Computed values

At the PBEsol+DMFT level, Ti4MnIr [P4/mmm] shows a largest local d moment surviving at long times in the paramagnet of 0.710 Bohr magnetons and a max. d-shell μ_inst of 2.031 Bohr magnetons.
At the r2SCAN meta-GGA level, the (001) face of Na4TlI5 [Immm] (11.5 Å thick film) shows a surface energy per unit area of 0.25 J/m^2.
According to r2SCAN+SOC, a neutral gallium-on-gold antisite defect (10-fold site) in Au7GaSn2Sb2 [I4/mmm] (24 atoms per supercell) has a DOS within ~0.4 eV of E_F of 0.411 states/eV per atom.
At the PET-OMAD-S (machine-learned potential) level, a neutral strontium vacancy defect in SrAg2Al5 [Immm] (32-atom cell, chemical potentials of the pure elements) shows an E_form of 2.95 eV.
At the PET-OMat-S (machine-learned potential) level, Mg3CdPdPtCu6 [R3m] shows a volume per atom of 15.2 Å^3/atom.
According to HSE06 hybrid DFT, the (100) face of YScIn2N4 [I-4m2] (7.1 Å thick film) has a calculated band gap of 1.60 eV.
According to HSE06 hybrid DFT, the (0001) face of Sc3Zr [P63/mmc] (10.1 Å thick film) has a DOS within ~0.2 eV of E_F of 1.238 states/eV per atom.
At the DFT-LDA level, palladium-site silver in Pd2Sn4Sb [R-3m] (1 out of 8) shows a DOS within ~0.4 eV of E_F of 0.463 states/eV per atom.
At the r2SCAN+SOC level, palladium-site platinum (next to 12 Pd) in WPd4 [R-3m] (1 out of 28) shows a DOS within ~0.4 eV of E_F of 1.031 states/eV per atom.
At the SCAN level, calcium-site hafnium in CaPt4Si2 [P42/mnm] (1 out of 4) (remark: doubtful: it includes the strain energy of another functional's geometry) shows a substitutional energy of 0.77 eV.
According to r2SCAN meta-GGA, RaTe (radium telluride) [Fm-3m] has a volume per atom of 47.9 Å^3/atom.
According to r2SCAN meta-GGA, the (11-20) face of Mn3Fe3Co [R3m] (6.1 Å thick film) (remark: not the ground state) has a surface energy per unit area of 1.94 J/m^2.
At the HSE06 hybrid DFT level, spinel magnesium orthogermanate shows a calculated widest band gap in the vicinity of the Fermi level of 5.236 eV and a calculated gap between the highest occupied and lowest unoccupied levels of 5.236 eV. In experiments on Mg2GeO4 (spinel, Fd-3m), the optical gap is 5.1 eV (film, spectroscopic ellipsometry).
According to r2SCAN meta-GGA, Hg substituting for Ga in B2 CoGa [Pm-3m] (1 in 16) has a unit-cell parameter a of 2.863 Å, an avg. dopant–NN distance (8 neighbors) of 2.570 Å and a relative change in volume per atom of 2.038 %.
According to HSE06 hybrid DFT, a (100) thin film of Hf2Si (dihafnium silicide) (approx. thickness 10 Å, Zr instead of the outermost Hf) has a workfunction of 2.71 eV.
At the DFT (PBEsol) level, a neutral N interstitial in TaWN [P3m1] (27-atom cell, from the pure elements) (remark: doubtful) shows an E_form of -0.50 eV.
At the HSE06 hybrid DFT level, the (100) face of Sr2MgSb2 [Cmc21] (4.7 Å thick film) shows an ionization potential (IP) of 3.98 eV.
According to r2SCAN meta-GGA, ordered Sn0.125Si0.875 [P2/m] has a unit-cell parameter a of 6.850 Å, a lattice parameter b of 3.944 Å and a cell length c of 13.08 Å.
According to r2SCAN meta-GGA, the (010) face of Pb3CdSSe3 [Cm] (6.3 Å thick film) has a surface energy per unit area of 0.44 J/m^2.
At the r2SCAN meta-GGA level, Ru3CuAl6 [Amm2] shows a unit-cell parameter a of 4.341 Å, a lattice parameter b of 4.342 Å, a cell length c of 14.38 Å, a ρ of 6.478 g/cm3, a mean nearest-neighbour distance of 2.536 Å and a shortest nearest-neighbor distance of 2.498 Å.
At the r2SCAN meta-GGA level, hafnium-site calcium (14-fold site) in Hf3AlN [Cmcm] (5.56% Ca-doped) shows a unit-cell parameter a of 3.313 Å, a lattice parameter b of 11.36 Å, a cell length c of 8.961 Å, an avg. dopant–NN distance (2 neighbors) of 2.374 Å and a relative change in volume per atom of 1.476 %.
According to DFT (PBEsol), Y5Pd4In [P4/mmm] has a volume per atom of 21.7 Å^3/atom.
According to r2SCAN meta-GGA, ordered Ge4RuAs0.5P3.5 [P1] (small pair separation) (remark: doubtful: the reference from which the result counts may be unsound) has a pair association energy (negative favors association) of 0.002 eV.
According to rev-vdW-DF2, a neutral germanium vacancy defect in half-Heusler NbIrGe (48 atoms per supercell) (remark: doubtful: the moment doesn't fit the electron count, so bands are partly filled on this k-mesh) has a net spin magnetization integrated over the cell of 1.469 Bohr magnetons and a highest spin moment of any atom of 0.107 Bohr magnetons.